Simulation summary

formula, symmetry, case, method, remark, result
Ta2Co, I4/mcm, -2% biaxial strain in the (110) plane, DFT-PBEsol, -, elastic strain energy 12.88 meV atom⁻¹; mean in-plane stress (negative in compression) -6.988 GPa
In2AlGaS4, Cm, (010) in-plane biaxial strain of +0.5%, DFT-r2SCAN, -, elastic strain energy 0.281 meV atom⁻¹; mean in-plane stress (negative in compression) 0.373 GPa
Sr2ZnTe2F2, P-4m2, +1.2% biaxial strain in the (100) plane, TM, doubtful: the cell may not be fully relaxed, elastic strain energy 4.146 meV atom⁻¹
ordered In0.75Ga0.25As, P-4m2, "(110) biaxial strain, ε_∥ = +1.5%, ε_⊥ = 0", PET-OMAD-S (machine-learned potential), -, elastic strain energy 4.273 meV atom⁻¹; mean in-plane stress (negative in compression) 1.673 GPa
LaLuNb2O8, Cm, (001) in-plane biaxial strain of -1%, DFT-r2SCAN, -, elastic strain energy 2.056 meV atom⁻¹; mean in-plane stress (negative in compression) -2.450 GPa
Cu2ZnGeTe4, I-42m, -1.5% strain applied along the [100] axis, DFT-r2SCAN, -, elastic strain energy 0.881 meV atom⁻¹; uniaxial stress (tension positive) -0.684 GPa
B3NP2, Imm2, +3.6% strain applied along the [001] axis, DFT-r2SCAN, -, elastic strain energy 15.39 meV atom⁻¹; uniaxial stress (tension positive) 14.57 GPa
CdTe, -, (110) in-plane biaxial strain of -1%, PET-OMAD-S+D3(BJ) (machine-learned potential), -, elastic strain energy 1.318 meV atom⁻¹; mean in-plane stress (negative in compression) -0.649 GPa